Crystal  Space group  Case  Theory  Result
Y3Sc3IrTe2  P31m  neutral N interstitial, 27-atom cell  BLYP  density of electronic states g(E) within roughly 0.4 eV on either side of the Fermi level 0.871 states/eV per atom
MoTlO₄  Cmmm, no. 65  -  DFT-PBEsol  density of electronic states g(E) within roughly 0.4 eV on either side of the Fermi level 0.262 states/eV per atom; spin polarization near the Fermi level 30.67 %; maximum local spin moment 0.664 Bohr magnetons
La₈SiBi₅  I4̄, no. 82  neutral oxygen interstitial defect (Oᵢ), cell size N_atoms = 28  DFT-PBEsol  density of electronic states g(E) within roughly 0.4 eV on either side of the Fermi level 0.786 states/eV per atom
Nb₃C₂  P4/mbm, no. 127  -  DFT (LDA)  density of electronic states g(E) within roughly 0.4 eV on either side of the Fermi level 0.440 states/eV per atom
Sc3Cu6Ga5  C2/m  -  DFT-r2SCAN  density of electronic states g(E) within roughly 0.4 eV on either side of the Fermi level 0.472 states/eV per atom
Cs₂WClBr₅  I4mm, no. 107  potassium replacing cesium (KCs), 1 out of 8  DFT-r2SCAN  density of electronic states g(E) within roughly 0.4 eV on either side of the Fermi level 0.847 states/eV per atom
MgInGa₄O₈  F4̄3m, no. 216  -  DFT-PBEsol  density of electronic states g(E) within roughly 0.4 eV on either side of the Fermi level 0.091 states/eV per atom; enthalpy of mixing ΔH_mix from the F4̄3m end members MgGa₅O₈ and MgIn₅O₈ -2.375 meV per atom
Ti₂Co₃Ni₄Al₅  P4mm, no. 99  iridium replacing cobalt (IrCo) (site 2 of 3), 8.33% Ir substitution  DFT-PBEsol  density of electronic states g(E) within roughly 0.4 eV on either side of the Fermi level 0.706 states/eV per atom
V (vanadium)  Im3̄m, no. 229  substitutional cobalt atom (Co_V), 12.5% Co substitution  DFT-r2SCAN  density of electronic states g(E) within roughly 0.4 eV on either side of the Fermi level 1.249 states/eV per atom
Ti₅In₂Sn  I4/mmm, no. 139  neutral indium-on-titanium antisite defect (InTi) (next to 4 Sn and 8 Ti), cell size N_atoms = 40  r2SCAN+rVV10  density of electronic states g(E) within roughly 0.4 eV on either side of the Fermi level 0.895 states/eV per atom
In₃Al₂N₃As₂  Cm, no. 8  neutral lithium interstitial defect (Liᵢ), cell size N_atoms = 30  vdW-DF-cx  density of electronic states g(E) within roughly 0.4 eV on either side of the Fermi level 0.111 states/eV per atom
Yb₂FeS₄  I4₁/amd, no. 141  cobalt replacing iron (CoFe), 1 out of 4  DFT-PBEsol  density of electronic states g(E) within roughly 0.4 eV on either side of the Fermi level 3.046 states/eV per atom; spin polarization near the Fermi level 30.61 %; net μ_spin per cell 13.9 Bohr magnetons; maximum local spin moment 3.266 Bohr magnetons